Simulation summary

zirconium diantimonide (ZrSb2) [I4/mcm]
functional: r2SCAN meta-GGA
magnetic moment: 0.0 μB per atom

PdSnSe [P213]
functional: r2SCAN meta-GGA
magnetic moment: 0.0 μB per atom

ordered CuCd0.125Zn1.875AlS4 [I-4]
functional: B3LYP
magnetic moment: 0.0 μB per atom

CuTi2Sb3 [P-4m2]
functional: r2SCAN meta-GGA
remark: the magnetic order is undecided
magnetic moment: 0.1 μB per atom